According to r2SCAN meta-GGA, InP (F-43m) with Si on 3.12% of the In sites (6.1×10²⁰ cm⁻³) (periodic array of neutral dopants, at the undoped r2SCAN+rVV10 lattice, no spin-orbit coupling) (remark: the same calculation in HSE06 missed its lab check; the sampled k-points may miss some valleys) has an electron optical effective mass of 0.287 m0 and an ωp (unscreened) of 1.72 eV.
At the r2SCAN ΔSCF level, a Ga atom (with a share of the trapped electrons; neighbours O at 1.86, 1.93 and 1.97 Å; nearest metal In at 2.60 Å; 2.41 Å from the defect) at an O vacancy holding one H (charge -1; as H on metal; the missing O was bonded to 1 In, 1 Ga and 2 Zn; nearest metals Ga at 1.9 Å, Zn at 2.1 Å, In at 2.3 Å, Ga at 2.4 Å and Zn at 2.5 Å) in InGaZnO4 quenched into the amorphous state at 270 K ps⁻¹ (remark: not checked against measurements; a learned potential made the glass; metals trap two of the electrons, and in HSE06 such forms are almost never as stable as charge +1; without the cell's charged background, about 0.2 eV higher per unit of positive charge) shows a ΔEB(Ga 2p) with respect to the pristine-film Ga average of -0.74 eV.
According to PBE0-D3(BJ) on r2SCAN+rVV10 geometries, the reaction Si-O + HCl → Si-Cl + H-O of one molecule with one Si-O bond in organosilicate glass (SiCOH) with one methyl group to three Si (modelled as Si30C10O55H30) (at one 1.62 Å bond picked as typical, with the attacked Si bonded to 4 O, and the leaving O to 2 Si at an angle of 132° to the bond) (remark: not checked against measurements; the glass is a bond-switching model) has an energy of the unreacted molecule adjacent to the bond vs. the isolated molecule and guest-free glass of -0.35 eV.
At the r2SCAN on r2SCAN+rVV10 geometries level, a C atom (bonded to 4 C) of intact adsorbed tBuCOOH on amorphous Al2O3 with 7.2 OH per nm² (coverage 0.90 per nm²) (remark: one small patch, and a learned potential made the glass; the surface is metastable, as it has a lower form) shows a Q_Bader of C (ground state) of 0.09 e, a Bader charge of C with the core hole (hole charge included) of -1.00 e and a Bader electron gain ΔN of the adsorbate in response to core ionization (overestimates the transferred charge) of 0.08.
According to PBEsol ΔSCF on HSE06+D3(BJ) geometries, an O atom (bonded to 2 Hf at 1.97 to 1.98 Å with an angle of 133°; 2.2 Å into the amorphous HfO2 from the interface) in a stack of non-crystalline HfO2 on top of a single MoS2 monolayer (remark: atoms' shifts narrowly missed their lab check; one small model of the interface) has an O 1s binding energy shift relative to the average inside the amorphous HfO2 of -0.84 eV, an initial-state ΔBE(O 1s) vs. mean line in the a-HfO2 interior of -0.69 eV and a final-state contribution to the O 1s core-level shift relative to the mean line inside the amorphous HfO2 of -0.15 eV.
At the PBEsol + Boltzmann transport with a constant relaxation time level, MAX-phase Ti2GaC (r2SCAN structure) (remark: the same calculation in r2SCAN missed its lab check on Hall coefficients for a constant mean free path; the mean Hall coefficient's sign depends on the scattering that is assumed; so anisotropic that a polycrystal's value can lie far from the mean) shows a weak-field ordinary Hall coefficient at 295 K with the magnetic field along the a axis of -2.63 ×10⁻¹⁰ m³/C, a RH (ordinary, B → 0, B ∥ c, T = 295 K, negative if electron-like) of 1.11 ×10⁻¹⁰ m³/C and an orientation-averaged normal Hall coefficient at 295 K (low field, negative for n-type conduction) of -1.39 ×10⁻¹⁰ m³/C.
According to harmonic transition-state theory on r2SCAN+rVV10//rev-vdW-DF2, the reaction Si(CH3)(OC(CH3)(CHC(CH3)(O)))* → acac* + SiCH3* on Ir(111) (acac: acetylacetonate) (remark: the same calculation in rev-vdW-DF2 missed its lab check on barriers) has a lg(k_fwd/s⁻¹) at 200 °C of 6.2, a lg(k_fwd/s⁻¹) at 300 °C of 7.4, a lg(k_fwd/s⁻¹) at 400 °C of 8.2 and a log10 kb (s⁻¹ per site, unit coverages) at 300 °C of 8.5.
At the r2SCAN+rVV10 level, the reaction EtOH → OEt* + H* (by O-H scission; EtOH = ethanol) on a-HfO2 slab with 6.7 surface OH per nm² (1.19 nm² cell) (remark: one patch of a glass that a learned potential made) shows a qB(reacting Hf, TS) from Bader charge analysis of 2.74 e and a qB(reacting H, TS) from Bader charge analysis of 0.62 e.